Computed values

crystal; symmetry; case; method; remark; result; experiment
orthorhombic BaTeS3; Pnma; -; r²SCAN+rVV10; -; calculated bandgap 2.12 eV; -
monoclinic Pd8Mg2Sb; C2/m; -; DFT (r2SCAN); -; B_0 141 GPa; -
hexagonal Hf2YB6; P6/mmm; -; DFT (PBEsol); -; "ρ 9.10 g/cm^3; formation energy ΔE_cp relative to the most competing phases -6 meV per atom; density of states at the Fermi energy 0.16 per eV per atom"; -
Cs2NaYCl6; Fm-3m; (111) surface; HSE06, as a correction to r²SCAN+rVV10; about 1.4 eV more on a face of like energy; "HSE06 depth of the valence band maximum below the vacuum level 6.87 eV; EA (HSE06) 0.37 eV"; -
orthorhombic Sc3Se4; Cmmm; -; r²SCAN+rVV10; -; "elongation ratio of the Wulff shape 1.12; flatness of the crystal's equilibrium form 1.03; fractional area of the dominant set of symmetry-equivalent faces on the Wulff polyhedron 61 %; area-averaged γ of the equilibrium crystal shape (ECS) 0.663 J/m²; formation energy of a 5 nm nanoparticle -1.848 eV/atom; degree of sphericity of the equilibrium crystal habit 0.85"; -
orthorhombic tellurium tetrafluoride; P212121; -; hybrid DFT (HSE06); -; calculated bandgap 5.88 eV; -
orthorhombic TiLu2O5; Ama2; -; DFT (r2SCAN); -; B_0 143 GPa; -
orthorhombic Ru2Pd14CTe16; Amm2; spin polarization neglected; DFT (r2SCAN); -; volume per atom 21.4 Å^3/atom; -
FePS; P21/c; Co on Fe's site; derived from HSE06, and from the study of a defect (r²SCAN, against HSE06's band edges); -; formation energy of the ionized donor at the CBM 0.65 eV; -
monoclinic AsTeSe; C2/m; -; hybrid DFT (HSE06); -; calculated min. direct gap 0.65 eV; -
chrysoberyl (beryllium aluminate); -; (2 0 1) face; r²SCAN+rVV10; -; E_surf 2.27 J/m²; -
cubic Pb6SiO8; F-43m; -; DFT (r2SCAN); -; magnetic moment per atom 0.00 μB/atom; -
cubic Ag24SbO32P7; I23; -; r²SCANh; -; magnetic moment per atom 0.00 μB/atom; -
Mn3WSe6; R3; -; DFT (r2SCAN); -; volume per atom 21.6 Å^3/atom; -
alpha-quartz germania; P3121; spin polarization neglected; DFT (r2SCAN); -; E_form -1.76 eV/atom; GeO2 (hexagonal, P3121): formation enthalpy = -132.58 kcal/mol (298 K, fluorine bomb calorimetry)
tetragonal InRbTe2; I-42d; -; DFT (r2SCAN); -; "ρ 4.48 g/cm^3; formation energy ΔE_cp relative to the most competing phases 49 meV per atom; crystal binding energy relative to isolated atoms 2.78 eV/atom"; -
hexagonal Ti2Hf3Ge3 (0001) surface; P63/mcm; -; DFT (r2SCAN); -; E_surf 2.02 J/m²; -
trigonal GeSi7O16; P3121; -; hybrid DFT (HSE06); -; magnetic moment per atom 0.00 μB/atom; -
orthorhombic SbAsS3 (1 0 3) surface; Pnma; -; r²SCAN+rVV10; -; E_surf 0.24 J/m²; -
rhombohedral TaInMg2O6; R3; -; hybrid DFT (HSE06); -; "calculated min. direct gap 5.64 eV; bandgap calculated with spin–orbit coupling (SOC) 5.48 eV"; -
trigonal Sn4Pd7; P3121; -; DFT (r2SCAN); -; magnetic moment per atom 0.00 μB/atom; -
A15 SnZr3 (1 0 0) surface; Pm-3n; -; DFT (r2SCAN); -; E_surf 1.56 J/m²; -
monoclinic Sc4N3 (1 0 1) surface; C2/m; -; the study of adsorption in HSE06 (starting from r²SCAN's structures); -; adsorption energy E_ads of H at the HSE06 level -0.64 eV; -
Ti3Tc; Immm; (010) surface; DFT (r2SCAN); -; E_surf 2.27 J/m²; -